Relaxed structures from a DFT study of Ti on Ga's site at the Ga core of the Lomer edge dislocation in GaAs (F-43m)

They can include metastable forms and reference structures, such as a clean host or a free molecule. Learned potentials proposed many of the starting structures, and made any amorphous part.

The defect in the dipole's cell (As280Ga279Ti, charge +1), relaxed in r2SCAN:
560
Lattice="19.9079 -20.1493 -2.0116 19.9108 20.1493 1.9971 0 0 16.0337" pbc="T T T"
Ga 19.937 -18.008 -0.008
As 22.034 -16.569 -0.009
As 18.068 -16.51 -0.008
Ga 24.439 -12.289 -0.01
Ga 20.44 -12.25 -0.008
Ga 16.544 -12.138 -0.006
Ga 12.632 -11.977 -0.005
As 26.515 -10.888 -0.01
As 18.533 -10.753 -0.007
As 22.458 -10.82 -0.009
As 10.616 -10.672 -0.004
As 14.637 -10.673 -0.006
Ga 8.631 -6.679 -0.003
Ga 12.596 -6.668 -0.005
Ga 16.497 -6.559 -0.005
Ga 20.371 -6.479 -0.008
Ga 24.38 -6.471 -0.01
Ga 28.468 -6.379 -0.011
Ga 32.577 -6.38 -0.012
As 10.608 -5.358 -0.003
As 6.724 -5.229 -0.006
As 14.5 -5.216 -0.003
As 18.358 -5.038 -0.007
As 22.321 -5.03 -0.009
As 26.357 -4.977 -0.01
As 34.687 -4.979 -0.013
As 30.523 -4.856 -0.012
Ga 9.391 -1.215 0.025
Ga 11.838 -1.21 0.005
Ga 5.463 -0.879 -0.011
Ga 1.506 -0.759 -0.003
Ga 15.693 -0.82 -0.006
Ga 19.701 -0.745 -0.008
Ga 23.733 -0.7 -0.009
Ga 37.308 -0.703 -0.014
Ga 27.821 -0.621 -0.011
Ga 33.225 -0.622 -0.013
As 19.538 -19.404 1.998
Ga 18.29 -15.095 1.997
Ga 22.258 -15.146 1.995
As 24.361 -13.761 1.983
As 20.331 -13.675 1.995
As 16.477 -13.516 1.998
Ga 18.53 -9.359 1.997
Ga 22.459 -9.372 1.994
Ga 26.502 -9.395 1.993
Ga 10.617 -9.331 2
Ga 14.625 -9.328 1.998
As 8.606 -8.017 2.001
As 12.621 -8.01 1.999
As 16.577 -7.929 1.998
As 20.474 -7.904 1.996
As 24.466 -7.933 1.994
As 28.512 -7.878 1.993
Ga 10.607 -4.03 2.001
Ga 6.829 -3.88 2.001
Ga 14.383 -3.853 2
Ga 18.165 -3.627 1.997
Ga 22.134 -3.598 1.995
Ga 26.222 -3.521 1.994
Ga 34.819 -3.524 1.992
Ga 30.521 -3.363 1.993
As 8.771 -2.517 2
As 12.425 -2.504 2
As 5.086 -2.248 2.003
As 16.113 -2.212 1.998
As 20.053 -2.15 1.997
As 24.061 -2.119 1.995
As 36.979 -2.121 1.99
As 28.223 -2.024 1.994
As 32.821 -2.025 1.992
Ti 8.309 1.877 2.001
Ga 13.108 1.937 1.998
Ga 4.016 2.069 2.003
Ga 17.205 2.099 1.997
Ga 21.204 2.145 1.996
Ga 25.135 2.205 1.996
Ga 35.918 2.206 1.99
Ga 28.795 2.682 1.993
Ga 32.26 2.683 1.992
As 10.703 3.122 2
As 6.265 3.376 2.002
As 15.034 3.482 1.998
As 19.115 3.588 1.997
As 23.077 3.637 1.996
As 26.773 3.933 1.994
As 34.282 3.936 1.992
As 30.528 4.279 1.993
Ga 8.606 7.721 2.001
Ga 12.638 7.725 1.999
Ga 16.715 7.865 1.998
Ga 20.707 7.899 1.996
Ga 24.599 8.007 1.995
Ga 28.513 8.171 1.994
As 10.62 9.243 2
As 14.635 9.265 1.999
As 18.691 9.335 1.997
As 22.613 9.396 1.995
As 26.505 9.471 1.994
Ga 24.639 13.58 1.993
Ga 16.756 13.675 1.998
Ga 20.761 13.663 1.995
As 18.814 15.115 1.996
As 22.774 15.098 1.991
Ga 19.941 -18.004 4.003
As 22.037 -16.566 4
As 18.068 -16.51 4.001
Ga 20.44 -12.251 4
Ga 24.442 -12.297 3.993
Ga 16.544 -12.138 4.002
Ga 12.632 -11.976 4.004
As 26.514 -10.889 3.996
As 18.533 -10.753 4.001
As 22.461 -10.824 3.994
As 10.616 -10.671 4.005
As 14.637 -10.673 4.003
Ga 8.632 -6.679 4.006
Ga 12.596 -6.668 4.004
Ga 16.497 -6.559 4.001
Ga 20.372 -6.479 4
Ga 24.38 -6.471 3.998
Ga 28.467 -6.38 3.998
Ga 32.577 -6.38 3.997
As 10.608 -5.358 4.004
As 6.724 -5.229 4.008
As 14.5 -5.217 4.001
As 18.358 -5.039 4.001
As 22.321 -5.03 4
As 26.357 -4.977 3.998
As 34.687 -4.979 3.997
As 30.522 -4.857 3.997
Ga 9.392 -1.216 3.976
Ga 11.839 -1.211 3.996
Ga 5.464 -0.878 4.015
Ga 1.506 -0.758 4.01
Ga 15.693 -0.821 4.002
Ga 19.702 -0.745 4.002
Ga 23.733 -0.7 4
Ga 37.308 -0.703 3.995
Ga 27.821 -0.621 3.998
Ga 33.225 -0.622 3.996
As 7.635 0.545 3.973
As 13.497 0.542 3.999
As 3.643 0.689 4.016
As 17.567 0.697 4.002
As 21.593 0.744 4
As 25.627 0.816 4
As 35.421 0.819 3.994
As 29.284 1.344 3.998
As 31.77 1.346 3.997
Ga 10.652 4.654 4.016
Ga 6.428 4.891 4.007
Ga 14.851 4.914 4.007
Ga 18.895 5.009 4.002
Ga 22.857 5.053 4.001
Ga 26.683 5.306 3.998
Ga 34.374 5.308 3.996
Ga 30.529 5.579 3.997
As 8.597 6.208 4.002
As 12.673 6.224 4.008
As 16.807 6.416 4.005
As 20.821 6.478 4.002
As 24.669 6.631 3.999
As 28.519 6.838 3.998
As 32.538 6.839 3.996
Ga 10.617 10.748 4.005
Ga 14.64 10.755 4.004
Ga 18.685 10.778 4.002
Ga 22.611 10.787 4
Ga 26.515 10.814 3.999
As 16.675 12.216 4.003
As 20.667 12.244 4.001
As 24.563 12.216 3.999
As 12.629 12.272 4.004
Ga 18.991 16.542 4.002
Ga 22.944 16.496 4
As 21.072 17.991 4.001
As 19.546 -19.405 6.006
Ga 18.287 -15.093 6.006
Ga 22.253 -15.141 6.005
As 20.326 -13.672 6.005
As 24.346 -13.743 6.002
As 16.474 -13.514 6.008
Ga 18.53 -9.359 6.005
Ga 22.46 -9.375 6
Ga 26.501 -9.397 6.001
Ga 10.617 -9.33 6.009
Ga 14.625 -9.327 6.007
As 8.607 -8.016 6.011
As 12.622 -8.009 6.008
As 16.577 -7.929 6.005
As 20.475 -7.905 6.003
As 24.466 -7.933 6.002
As 28.511 -7.879 6.001
Ga 10.605 -4.007 5.994
Ga 6.846 -3.859 6.004
Ga 14.384 -3.852 6.002
Ga 18.166 -3.627 6.005
Ga 22.135 -3.599 6.004
Ga 26.222 -3.522 6.002
Ga 34.821 -3.523 6.001
Ga 30.521 -3.363 6.002
As 8.778 -2.475 5.998
As 12.433 -2.496 6
As 5.099 -2.235 6.03
As 16.116 -2.212 6.006
As 20.054 -2.15 6.005
As 24.062 -2.12 6.004
As 36.982 -2.121 6
As 28.223 -2.025 6.002
As 32.822 -2.025 6.001
Ga 8.197 1.936 6.021
Ga 13.071 1.91 6.01
Ga 4.04 2.094 6.018
Ga 17.192 2.098 6.007
Ga 21.199 2.145 6.005
Ga 25.133 2.205 6.004
Ga 35.919 2.206 5.999
Ga 28.794 2.682 6.002
Ga 32.26 2.683 6.001
As 10.628 3.111 6.007
As 6.234 3.46 6.012
As 15.004 3.47 6.009
As 19.106 3.586 6.006
As 23.073 3.637 6.005
As 26.772 3.933 6.003
As 34.281 3.935 6.001
As 30.527 4.279 6.002
Ga 8.604 7.718 6.01
Ga 12.639 7.725 6.014
Ga 16.715 7.867 6.009
Ga 20.706 7.9 6.006
Ga 24.599 8.007 6.004
Ga 28.513 8.171 6.002
As 10.619 9.241 6.008
As 14.634 9.266 6.009
As 18.691 9.336 6.008
As 22.613 9.396 6.005
As 26.505 9.471 6.004
Ga 24.639 13.58 6.005
Ga 16.756 13.675 6.008
Ga 20.761 13.663 6.007
As 18.814 15.115 6.007
As 22.774 15.098 6.009
Ga 19.943 -18.003 8.01
As 22.039 -16.565 8.008
As 18.069 -16.51 8.009
Ga 24.433 -12.286 8.007
Ga 20.437 -12.248 8.009
Ga 16.541 -12.136 8.012
Ga 12.631 -11.975 8.012
As 26.511 -10.887 8.007
As 18.53 -10.751 8.011
As 22.454 -10.817 8.007
As 10.616 -10.67 8.014
As 14.635 -10.67 8.013
Ga 8.635 -6.67 8.012
Ga 12.591 -6.659 8.007
Ga 16.496 -6.558 8.009
Ga 20.373 -6.481 8.008
Ga 24.38 -6.473 8.007
Ga 28.467 -6.381 8.006
Ga 32.577 -6.38 8.005
As 10.606 -5.34 8.004
As 6.731 -5.216 8.011
As 14.501 -5.214 8.007
As 18.36 -5.04 8.009
As 22.321 -5.031 8.008
As 26.357 -4.978 8.006
As 34.688 -4.978 8.005
As 30.523 -4.857 8.006
Ga 9.408 -1.225 8.017
Ga 11.841 -1.23 8.014
Ga 5.544 -0.819 8.017
Ga 15.69 -0.822 8.011
Ga 1.527 -0.746 8.018
Ga 19.7 -0.745 8.01
Ga 23.733 -0.7 8.008
Ga 37.314 -0.701 8.003
Ga 27.821 -0.621 8.007
Ga 33.227 -0.622 8.005
As 7.752 0.532 8.012
As 13.492 0.531 8.013
As 3.668 0.693 8.019
As 17.563 0.695 8.01
As 21.592 0.744 8.009
As 25.626 0.816 8.008
As 35.425 0.818 8.003
As 29.284 1.343 8.006
As 31.77 1.345 8.005
Ga 10.618 4.64 8.016
Ga 6.406 4.915 8.018
Ga 14.838 4.912 8.012
Ga 18.89 5.008 8.01
Ga 22.855 5.053 8.009
Ga 26.682 5.306 8.007
Ga 34.372 5.308 8.005
Ga 30.528 5.579 8.006
As 8.583 6.214 8.014
As 12.655 6.212 8.012
As 16.8 6.412 8.012
As 20.818 6.477 8.01
As 24.668 6.631 8.008
As 28.518 6.838 8.007
As 32.536 6.84 8.005
Ga 10.616 10.747 8.013
Ga 14.64 10.755 8.013
Ga 18.685 10.779 8.012
Ga 22.612 10.788 8.01
Ga 26.516 10.815 8.008
As 16.675 12.217 8.013
As 20.668 12.245 8.012
As 24.564 12.215 8.01
As 12.628 12.271 8.013
Ga 18.996 16.546 8.012
Ga 22.957 16.508 8.013
As 21.078 17.994 8.014
As 19.546 -19.405 10.013
Ga 18.287 -15.094 10.013
Ga 22.253 -15.141 10.012
As 20.326 -13.672 10.013
As 24.346 -13.743 10.013
As 16.474 -13.515 10.015
Ga 18.527 -9.356 10.015
Ga 22.459 -9.374 10.015
Ga 26.501 -9.396 10.012
Ga 10.617 -9.326 10.017
Ga 14.62 -9.32 10.016
As 8.609 -8.009 10.018
As 12.617 -7.997 10.016
As 16.575 -7.925 10.015
As 20.474 -7.904 10.015
As 24.465 -7.933 10.012
As 28.511 -7.879 10.011
Ga 10.613 -4.021 10.018
Ga 6.846 -3.859 10.018
Ga 14.39 -3.859 10.016
Ga 18.168 -3.628 10.013
Ga 22.136 -3.599 10.012
Ga 26.223 -3.522 10.01
Ga 34.823 -3.522 10.009
Ga 30.522 -3.363 10.009
As 8.788 -2.5 10.017
As 12.441 -2.509 10.017
As 5.118 -2.214 10.019
As 16.117 -2.214 10.014
As 20.054 -2.15 10.013
As 24.062 -2.12 10.012
As 36.985 -2.12 10.007
As 28.224 -2.025 10.01
As 32.823 -2.025 10.009
Ga 8.194 1.93 10.018
Ga 13.063 1.913 10.015
Ga 4.047 2.1 10.02
Ga 17.189 2.098 10.014
Ga 21.198 2.144 10.013
Ga 25.133 2.204 10.012
Ga 35.919 2.206 10.007
Ga 28.794 2.681 10.01
Ga 32.26 2.683 10.009
As 10.622 3.11 10.017
As 6.239 3.466 10.018
As 15.001 3.47 10.015
As 19.104 3.585 10.014
As 23.072 3.637 10.013
As 26.772 3.932 10.011
As 34.281 3.935 10.009
As 30.527 4.279 10.01
Ga 8.601 7.722 10.018
Ga 12.634 7.719 10.016
Ga 16.712 7.865 10.015
Ga 20.706 7.9 10.014
Ga 24.6 8.008 10.013
Ga 28.513 8.172 10.011
As 10.617 9.242 10.017
As 14.63 9.263 10.016
As 18.689 9.334 10.015
As 22.613 9.396 10.014
As 26.506 9.472 10.013
Ga 24.647 13.589 10.01
Ga 16.758 13.677 10.016
Ga 20.767 13.668 10.016
As 18.818 15.117 10.016
As 22.78 15.105 10.018
Ga 19.941 -18.005 12.016
As 22.037 -16.566 12.016
As 18.069 -16.51 12.017
Ga 24.442 -12.296 12.021
Ga 20.439 -12.25 12.018
Ga 16.543 -12.136 12.018
Ga 12.632 -11.975 12.02
As 26.514 -10.889 12.017
As 18.532 -10.752 12.019
As 22.46 -10.824 12.021
As 10.617 -10.67 12.02
As 14.636 -10.67 12.018
Ga 8.634 -6.67 12.024
Ga 12.591 -6.658 12.026
Ga 16.495 -6.558 12.022
Ga 20.371 -6.479 12.017
Ga 24.38 -6.471 12.016
Ga 28.468 -6.38 12.014
Ga 32.578 -6.38 12.013
As 10.606 -5.34 12.032
As 6.731 -5.216 12.024
As 14.5 -5.213 12.025
As 18.358 -5.038 12.018
As 22.321 -5.03 12.017
As 26.357 -4.977 12.015
As 34.689 -4.978 12.012
As 30.523 -4.857 12.014
Ga 9.408 -1.224 12.018
Ga 11.841 -1.23 12.02
Ga 5.543 -0.819 12.021
Ga 15.69 -0.822 12.018
Ga 1.527 -0.746 12.023
Ga 19.7 -0.745 12.017
Ga 23.733 -0.7 12.016
Ga 37.314 -0.701 12.011
Ga 27.821 -0.621 12.015
Ga 33.227 -0.622 12.013
As 7.751 0.532 12.025
As 13.492 0.531 12.017
As 3.668 0.693 12.022
As 17.563 0.695 12.017
As 21.592 0.744 12.017
As 25.626 0.816 12.017
As 35.425 0.818 12.011
As 29.284 1.343 12.014
As 31.77 1.345 12.013
Ga 10.618 4.64 12.018
Ga 6.406 4.914 12.018
Ga 14.838 4.912 12.018
Ga 18.89 5.008 12.018
Ga 22.855 5.052 12.017
Ga 26.683 5.305 12.015
Ga 34.372 5.308 12.013
Ga 30.528 5.578 12.014
As 8.583 6.214 12.022
As 12.655 6.212 12.021
As 16.8 6.412 12.019
As 20.818 6.476 12.018
As 24.668 6.63 12.016
As 28.518 6.838 12.015
As 32.536 6.839 12.013
Ga 10.616 10.747 12.021
Ga 14.64 10.755 12.019
Ga 18.686 10.779 12.018
Ga 22.616 10.792 12.016
Ga 26.519 10.82 12.016
As 16.676 12.217 12.019
As 20.669 12.245 12.017
As 24.569 12.222 12.016
As 12.628 12.271 12.021
Ga 19.002 16.549 12.019
Ga 22.974 16.524 12.017
As 21.085 17.998 12.018
As 19.538 -19.405 14.021
Ga 18.29 -15.094 14.021
Ga 22.257 -15.146 14.021
As 24.361 -13.76 14.031
As 20.331 -13.674 14.022
As 16.476 -13.515 14.022
Ga 18.53 -9.358 14.023
Ga 22.458 -9.371 14.021
Ga 26.502 -9.395 14.02
Ga 10.617 -9.33 14.025
Ga 14.625 -9.327 14.023
As 8.606 -8.016 14.025
As 12.621 -8.009 14.024
As 16.577 -7.929 14.025
As 20.474 -7.903 14.022
As 24.466 -7.933 14.02
As 28.512 -7.878 14.019
Ga 10.605 -4.006 14.041
Ga 6.846 -3.859 14.032
Ga 14.383 -3.852 14.031
Ga 18.165 -3.626 14.022
Ga 22.135 -3.599 14.021
Ga 26.223 -3.521 14.019
Ga 34.821 -3.523 14.017
Ga 30.521 -3.363 14.018
As 8.778 -2.474 14.036
As 12.433 -2.495 14.035
As 5.099 -2.236 14.008
As 16.115 -2.212 14.023
As 20.053 -2.15 14.022
As 24.062 -2.119 14.02
As 36.982 -2.121 14.015
As 28.224 -2.024 14.019
As 32.822 -2.025 14.017
Ga 8.197 1.936 14.016
Ga 13.07 1.911 14.02
Ga 4.04 2.094 14.023
Ga 17.192 2.098 14.021
Ga 21.199 2.144 14.021
Ga 25.133 2.204 14.021
Ga 35.919 2.206 14.015
Ga 28.794 2.681 14.019
Ga 32.26 2.683 14.017
As 10.628 3.111 14.026
As 6.234 3.461 14.025
As 15.004 3.47 14.022
As 19.106 3.585 14.022
As 23.073 3.637 14.021
As 26.772 3.933 14.019
As 34.281 3.935 14.017
As 30.527 4.279 14.018
Ga 8.603 7.718 14.026
Ga 12.638 7.724 14.019
Ga 16.715 7.866 14.021
Ga 20.707 7.9 14.02
Ga 24.6 8.008 14.019
Ga 28.514 8.172 14.018
As 10.619 9.241 14.026
As 14.634 9.265 14.023
As 18.692 9.335 14.022
As 22.614 9.397 14.019
As 26.506 9.472 14.018
Ga 24.646 13.589 14.022
Ga 16.758 13.676 14.023
Ga 20.766 13.667 14.02
As 18.817 15.117 14.021
As 22.78 15.104 14.016
As 13.497 0.542 16.031
As 3.642 0.689 16.025
As 17.566 0.696 16.026
As 21.593 0.744 16.025
As 25.627 0.816 16.025
As 35.421 0.819 16.019
As 29.284 1.344 16.023
As 31.77 1.346 16.022
Ga 10.651 4.654 16.018
Ga 6.427 4.892 16.031
Ga 14.85 4.913 16.024
Ga 18.895 5.009 16.025
Ga 22.857 5.053 16.025
Ga 26.684 5.306 16.023
Ga 34.373 5.308 16.021
Ga 30.529 5.579 16.022
As 8.596 6.208 16.033
As 12.673 6.223 16.025
As 16.807 6.416 16.025
As 20.821 6.478 16.025
As 24.67 6.632 16.023
As 28.519 6.838 16.023
As 32.537 6.84 16.021
Ga 10.617 10.748 16.029
Ga 14.64 10.755 16.027
Ga 18.685 10.778 16.026
Ga 22.611 10.788 16.024
Ga 26.516 10.815 16.023
As 16.675 12.216 16.027
As 20.668 12.245 16.023
As 24.564 12.216 16.022
As 12.629 12.272 16.029
Ga 18.996 16.545 16.026
Ga 22.957 16.508 16.021
As 21.078 17.993 16.021
As 7.634 0.546 16.065
